First-principles data

Q: What does PET-MAD-S 1.6 (machine-learned potential) give for B3 zinc(II) oxide (under biaxial strain of +1% in the (111) plane)?
A: The lowest q = 0 optical phonon frequency ν$_{opt}$ (minus sign if imaginary) is 380.4 1/cm.

Q: What does DFT (PBE) give for K$_{3}$RbSeTe$_{4}$ [Imm2] (under biaxial strain of -1.5% in the (001) plane, other dimensions fixed)?
A: The mean NN distance is 3.072 Å and the shortest Rb–X distance (X in the first shell) is 3.515 Å.

Q: What does PET-OMAD-S (machine-learned potential) give for γ-magnesium dihydride (Pca2₁ before geometry optimization)?
A: The ΔE relative to Pbcn is -0.040 meV atom⁻¹.

Task: estimate the MACE-MPA-0+D3(BJ) (machine-learned potential) result for ordered CdS$_{0.5}$Se$_{0.5}$ [P3m1] (under biaxial strain of +1.5% in the (11$\bar{2}$0) plane).
Answer: mean atomic volume 27 Å3/atom

Q: What does DFT (PBEsol) give for K$_{2}$PtH$_{4}$ [I4/mmm] (-0.8% [100] uniaxial strain)?
A: The mean atomic volume is 18 Å3/atom.

Q: What does DFT (LDA) give for InB$_{5}$N$_{6}$ [P$\bar{6}$m2] (remark: doubtful)?
A: The DOS within ~0.4 eV of E$_{F}$ is 0.070 states/eV per atom.

Q: What does DFT (r2SCAN) give for CoAl$_{3}$ [Pm$\bar{3}$m] (+3% [111] uniaxial strain) (remark: without LO-TO splitting)?
A: The maximum zone-center phonon frequency (no LO-TO splitting) is 438 1/cm.

Q: What does PET-OMat-S (machine-learned potential) give for ordered Hf$_{0.25}$Zr$_{0.75}$O$_{2}$ [Pmm2] (under biaxial strain of +2% in the (010) plane)?
A: The lowest q = 0 optical phonon frequency ν$_{opt}$ (minus sign if imaginary) is -63.11 1/cm.

Q: What does PET-MAD-S 1.6 (machine-learned potential) give for perovskite-type rubidium niobate [Amm2] (under biaxial strain of +2% in the (001) plane, other dimensions fixed)?
A: The strain-induced change in total energy is 9.579 meV atom⁻¹ and the ⟨σ$_{∥}$⟩ (tension positive) is 5.263 GPa.

Task: estimate the DFT (r2SCAN) result for HfZrCrN$_{3}$ [P3m1] (+1.5% axial strain along [1$\bar{1}$00] at fixed cross-section).
Answer: DOS within ~0.4 eV of E$_{F}$ 0.275 states/eV per atom and largest on-site spin moment 2.333 μ_B

Task: estimate the MACE-MPA-0 (machine-learned potential) result for Ru4GeSi [P-6m2] (at 6 GPa).
Answer: mean atomic volume 13 Å3/atom

Task: estimate the DFT (PBEsol) result for SnSi$_{2}$CGe$_{2}$ [Imm2] (under biaxial strain of +2% in the (001) plane).
Answer: distance from carbon to the furthest atom in its first coordination sphere 2.281 Å and strain component in the direction normal to (001) -1.734 %